Crystal  Space group  Case  Functional  Remark  Result
monoclinic HfO2  P2_1/c  La–Zr defect pair (La_{Hf}–Zr_{Hf}), charge -1, atom: O with 1 Zr at 1.97 Å, 1 Hf at 2.07 Å and 1 La at 2.26 Å, 2.0 Å from the defect  PBEsol ΔSCF on r2SCAN geometries  such values missed their lab check  O 1s binding energy shift with respect to the corresponding site in the pristine bulk -0.56 eV; O 1s BE shift referenced to the mean over O sites in the pristine host -0.80 eV
gallium zinc oxide (amorphous, 2 Ga per 1 Zn)  -  O atom (of a hydroxyl; neighbours Ga at 1.89 Å (which has 4 O), Zn at 2.07 Å (4 O); H at 0.968 Å; 0.97 Å from the defect) at interstitial H (charge -1; as a hydroxyl; nearest metals Ga at 2.4 Å, Zn at 2.6 Å, Zn at 2.7 Å, Zn at 3.1 Å and Ga at 3.2 Å)  HSE06 ΔSCF on r2SCAN geometries  a learned potential made the glass; metals trap two of the electrons; without the cell's charged background, about 0.2 eV higher per unit of positive charge  ΔBE(O 1s) relative to the O mean in the defect-free film 1.34 eV
all-amorphous Al2O3-on-InGa3Zn2O8 stack  -  O atom (bonded to 1 S at 1.50 Å and 1 Zn at 2.04 Å with an angle of 128°; bonded to the added S; 1.5 Å into the amorphous InGa3Zn2O8 from the interface) at an O vacancy with added S (charge +6; 0.3 Å into the amorphous InGa3Zn2O8 from the interface) in a stack  PBEsol ΔSCF on HSE06 geometries  atoms' shifts narrowly missed their lab check; one small model of the interface; includes a wider rearrangement of the stack; an unsure alignment; atoms move off their sites; the passivant doesn't stay bonded at the defect  XPS binding-energy shift of O 1s from the same atom's defect-free value 2.50 eV; initial-state component of the O 1s CLS vs. the same atom in the defect-free cell 2.26 eV; contribution of final-state screening to the oxygen 1s XPS shift compared with the same atom without the defect 0.24 eV
amorphous In-Ga-Zn-O (In:Ga:Zn = 4:2:3)  -  hydroxyl's O at interstitial H (charge -1; with two electrons trapped on metals)  HSE06 ΔSCF on r2SCAN geometries  a learned potential made the glass; without the cell's charged background, about 0.2 eV higher per unit of positive charge; most sites may ionize in a larger cell; some sites include a lasting rearrangement of the glass; most sites are probably less stable than at charge +1  average O 1s chemical shift from the mean oxygen binding energy in the defect-free film (24 sites) 1.12 eV; lowest of 24 site-resolved oxygen 1s binding-energy shifts, with the oxygen mean in the defect-free film taken as zero 0.51 eV; O 1s core-level binding energy shift relative to the O average in the defect-free film (maximum over 24 sites) 2.09 eV; mean core-level binding-energy shift ΔEB of O 1s (6 sites bonded to 2 In and 1 Zn, zero at the O average of the defect-free film) 1.17 eV
amorphous In-Ga-Zn-O (In:Ga:Zn = 2:3:1)  -  O atom (neighbours Ga at 1.80 Å (which has 5 O), In at 2.03 Å (6 O), In at 2.11 Å (6 O); 3.92 Å from the defect) at an O vacancy (charge 0; the missing O was bonded to 1 In, 1 Ga and 2 Zn; nearest metals Ga at 1.3 Å, Zn at 1.8 Å, Zn at 1.9 Å, In at 2.4 Å and In at 3.3 Å)  LAK ΔSCF on r2SCAN geometries  not checked against measurements; a learned potential made the glass  ΔBE(O 1s) relative to the O mean in the defect-free film -1.08 eV
SiO2 film on (1-100)-oriented 4H-SiC  -  O atom (bonded to 2 Si at 1.63 to 1.65 Å with an angle of 124°; 3.1 Å from the defect's centre; 0.3 Å into the amorphous SiO2 from the interface) at interstitial H (charge -1; 1.2 Å into the amorphous SiO2 from the interface) in a stack  PBEsol ΔSCF on HSE06 geometries  atoms' shifts narrowly missed their lab check; one small model of the interface; its carriers may lie in a trap of the stack's own; atoms move off their sites; the H stays a proton, with its electrons on the stack's own atoms  XPS binding-energy shift of O 1s from the same atom's defect-free value -0.33 eV; initial-state component of the O 1s CLS vs. the same atom in the defect-free cell -0.32 eV; contribution of final-state screening to the oxygen 1s XPS shift compared with the same atom without the defect -0.01 eV
Ir(111) with one fcc-bound O atom per four top-layer Ir atoms (2×2 periodicity)  -  O atom (in Cl3OW; bonded to W) of reacted WOCl4 (split into Cl3OW (on Ir and O) and Cl (on Ir)), adsorbed at a surface density of 0.98 × 10¹⁴ per cm²  RPBE ΔSCF on r2SCAN+rVV10 geometries  not checked against measurements; other products may be lower  ΔBE(O 1s) vs. O bonded to W in WOCl4(g) (adsorbate-free surface work function Φ added) -2.86 eV
hydroxylated hexagonal La2O3(0001), with 10.0 OH per nm²  -  O atom (in C2H3O2; bonded to C, and to La of the surface; accepting an H bond from O; one of 2 alike) of reacted acetic acid (split into C2H3O2 (on La) and H (on O)), coverage 0.83 per nm²  r2SCAN ΔSCF on r2SCAN+rVV10 geometries  not checked against measurements; one of several forms of this termination; the surface is metastable, as it has a lower form; other products may be lower; a little less sure, as it converged slowly  O 1s core-level shift (CLS) from the line of O bound to C in gas-phase AcOH -2.84 eV; final-state contribution to the O 1s core-level shift relative to O bonded to C in gas-phase AcOH -1.78 eV
bare monoclinic-phase ZrO2 (-111) substrate  -  O atom (bonded to C) of intact adsorbed CO, adsorbed at a surface density of 0.75 × 10¹⁴ per cm²  HSE06 ΔSCF on r2SCAN+rVV10 geometries  not checked against measurements; less sure, as electrons probably drifted into a level that the hole pulls down  O 1s core-level shift (CLS) from the line of O bound to C in gas-phase CO -1.65 eV
SiO2 film on the Si(111) substrate  -  O atom (bonded to 1 H at 0.99 Å and 2 Si at 1.75 to 1.86 Å; bonded to the added H; 0.9 Å into the amorphous SiO2 from the interface) at interstitial H (charge +1; 1.4 Å into the amorphous SiO2 from the interface) in a stack  HSE06 ΔSCF  atoms' shifts narrowly missed their lab check; one small model of the interface  O 1s BE shift (reference: mean peak position inside the amorphous SiO2, defect absent) 2.19 eV
amorphous In-Zn oxide (In:Zn = 1:1)  -  O atom (neighbours Zn at 1.94 Å (which has 3 O), Zn at 2.00 Å (4 O), In at 2.21 Å (6 O), In at 2.25 Å (6 O); 2.89 Å from the defect) at an O vacancy holding two H (charge 0; as two H on metals; the missing O was bonded to 3 In; nearest metals In at 1.9 Å, In at 2.3 Å, In at 2.4 Å, Zn at 3.2 Å and Zn at 3.3 Å)  LAK ΔSCF on r2SCAN geometries  not checked against measurements; a learned potential made the glass; includes a lasting rearrangement of the glass  ΔBE(O 1s) relative to the O mean in the defect-free film -0.10 eV
HfO2 film on the Si(001) substrate  -  O atom (bonded to 2 Si at 1.64 to 1.74 Å with an angle of 148°; 1.7 Å from the defect's centre; 0.2 Å into the amorphous HfO2 from the interface) at a Si dangling bond (backed by two Si and one O) (charge -1; 0.1 Å into the Si from the interface) in a stack  HSE06 ΔSCF  atoms' shifts narrowly missed their lab check; one small model of the interface  O 1s BE shift (reference: mean peak position inside the amorphous HfO2, defect absent) 0.08 eV
adsorbate-free Ta (110) facet  -  O atom (bonded to H and C, and to Ta of the surface) of intact adsorbed acetylacetone (enol), adsorbed at a surface density of 0.81 × 10¹⁴ per cm²  RPBE ΔSCF on r2SCAN+rVV10 geometries  not checked against measurements  core-level O 1s binding-energy shift (relative to O bonded to H and C in gaseous Hacac, after adding the adsorbate-free surface's work function) -0.34 eV
amorphous Si3N4 (F: 4.3 nm⁻², NH: 4.3 nm⁻²)  -  O atom (in O2; bonded to O, and to Si of the surface) of reacted O3 (split into O (on N) and O2 (on Si)), adsorbed at a surface density of 0.86 × 10¹⁴ per cm²  PBEsol ΔSCF on r2SCAN+rVV10 geometries  not checked against measurements; one small patch, and a learned potential made the glass; the surface is metastable, as it has a lower form; other products may be lower  O 1s core-level shift with respect to O bound to another O in gaseous O3 -3.66 eV
a-Al2O3-coated WSe2 monolayer  -  O atom (bonded to 2 H at 1.00 to 1.01 Å and 1 Al at 1.99 Å; 2.3 Å from the defect's centre; 1.0 Å into the amorphous Al2O3 from the interface) at an O dangling bond (backed by one Al) (charge -1; 1.4 Å into the amorphous Al2O3 from the interface) in a stack  PBEsol ΔSCF on HSE06+D3(BJ) geometries  atoms' shifts narrowly missed their lab check; one small model of the interface; includes a wider rearrangement of the stack; a bond of the stack has broken  XPS binding-energy shift of O 1s from the same atom's defect-free value 0.77 eV; initial-state component of the O 1s CLS vs. the same atom in the defect-free cell 0.52 eV; contribution of final-state screening to the oxygen 1s XPS shift compared with the same atom without the defect 0.25 eV
amorphous SiO2 on amorphous InGaZnO4 (model 2)  -  O atom (bonded to 1 H at 0.97 Å, 1 Ga at 1.98 Å, 1 Zn at 2.22 Å and 1 In at 2.24 Å; bonded to the added H; 3.1 Å into the amorphous InGaZnO4 from the interface) at Mg on Ga's site with added H (charge 0; 3.3 Å into the amorphous InGaZnO4 from the interface) in a stack  HSE06 ΔSCF  atoms' shifts narrowly missed their lab check; one small model of the interface  O 1s BE shift (reference: mean peak position inside the amorphous InGaZnO4, defect absent) 1.75 eV
amorphous In-Ga-Zn-O (In:Ga:Zn = 1:3:2)  -  O atom (neighbours Zn at 1.83 Å (which has 4 O), Ga at 1.83 Å (4 O), Zn at 1.92 Å (4 O); 2.37 Å from the defect) at an O vacancy with one H 2.6 Å away (charge -1; as H on metal; the missing O was bonded to 1 Ga and 3 Zn; the metals nearest to the vacant site are Ga at 1.5 Å, Zn at 1.7 Å, Zn at 1.8 Å, Zn at 3.0 Å and Ga at 3.3 Å)  r2SCAN ΔSCF  not checked against measurements; a learned potential made the glass; metals trap two of the electrons, and in HSE06 such forms are almost never as stable as charge +1; without the cell's charged background, about 0.2 eV higher per unit of positive charge  ΔBE(O 1s) relative to the O mean in the defect-free film -0.76 eV
adsorbate-free Cu (111) facet  -  O atom (bonded to S) of intact adsorbed MeSO3H, adsorbed at a surface density of 1.14 × 10¹⁴ per cm²  RPBE ΔSCF on r2SCAN+rVV10 geometries  not checked against measurements  core-level O 1s binding-energy shift (relative to O bonded to S in gaseous MeSO3H, 1.43 Å from its heavy neighbour, after adding the adsorbate-free surface's work function) -1.53 eV
corundum (Al2O3)  -  Ca–F defect pair (Ca_{Al}–F_{O}), charge 0, atom: O with 3 Al at 1.78 to 1.92 Å and 1 Ca at 2.06 Å, 2.1 Å from the defect  r2SCAN ΔSCF  such values missed their lab check  O 1s core-level shift (CLS) referenced to the ideal bulk crystal -0.72 eV; initial-state term of ΔEB(O 1s) (defective minus perfect crystal) -0.82 eV; screening contribution to the O 1s binding-energy shift with respect to the pristine crystal 0.10 eV
all-amorphous ZrO2-on-SiO2 stack  -  O atom (bonded to 1 Si at 1.63 Å and 2 Zr at 2.20 to 2.26 Å; 4.5 Å from the defect's centre; 0.9 Å into the amorphous ZrO2 from the interface) at an O vacancy (charge 0; 3.1 Å into the amorphous SiO2 from the interface) in a stack  r2SCAN ΔSCF on HSE06 geometries  atoms' shifts narrowly missed their lab check; one small model of the interface  XPS binding-energy shift of O 1s from the same atom's defect-free value -0.03 eV
Si0.75Ge0.25(001) channel strained to Si with HfO2/SiO2 as gate dielectric  -  O atom (bonded to 2 Si at 1.62 to 1.64 Å with an angle of 131°; 4.7 Å from the defect's centre; 0.9 Å into the amorphous SiO2 from the Si0.75Ge0.25/SiO2 interface at the channel's upper face) at a Si vacancy with added 4 H (charge 0; 3.0 Å into the Si0.75Ge0.25 from the Si0.75Ge0.25/SiO2 interface at the channel's upper face) in a stack  r2SCAN ΔSCF on HSE06 geometries  atoms' shifts narrowly missed their lab check; one small model of the interface; the alloy is an ordered stand-in  XPS binding-energy shift of O 1s from the same atom's defect-free value 0.03 eV
Si(111)-2×2 with adatoms plus rest atoms, clean  -  O atom (bonded to H and C, and to Si of the surface) of intact adsorbed MeOH, adsorbed at a surface density of 0.65 × 10¹⁴ per cm²  PBEsol ΔSCF on r2SCAN+rVV10 geometries  not checked against measurements; the real surface's full reconstruction is left out; less sure, as electrons probably drifted into a level that the hole pulls down  O 1s core-electron binding energy shift (ΔCEBE) relative to O bonded to H and C in an isolated methanol molecule 0.63 eV
adsorbate-free Al (111) facet  -  O atom (in CO; bonded to C) of reacted CO2 (split into O (on Al) and CO (on Al)), adsorbed at a surface density of 0.91 × 10¹⁴ per cm²  RPBE ΔSCF on r2SCAN+rVV10 geometries  not checked against measurements; other products may be lower  ΔBE(O 1s) vs. O bonded to C in CO2(g) (adsorbate-free surface work function Φ added) -4.73 eV
HfO2/SiO2 on Si(110)  -  O atom (bonded to 1 Si at 1.62 Å and 1 Hf at 2.06 Å with an angle of 137°; 2.1 Å from the defect's centre; 0.3 Å into the amorphous HfO2 from the SiO2/HfO2 interface nearest the channel's upper face) at an O vacancy (charge +2; 0.9 Å into the amorphous HfO2 from the SiO2/HfO2 interface nearest the channel's upper face) in a stack  PBEsol ΔSCF on HSE06 geometries  atoms' shifts narrowly missed their lab check; one small model of the interface; includes a wider rearrangement of the stack; a final state kept from drawing electrons into an empty level  XPS binding-energy shift of O 1s from the same atom's defect-free value 0.00 eV; initial-state component of the O 1s CLS vs. the same atom in the defect-free cell 0.09 eV; contribution of final-state screening to the oxygen 1s XPS shift compared with the same atom without the defect -0.09 eV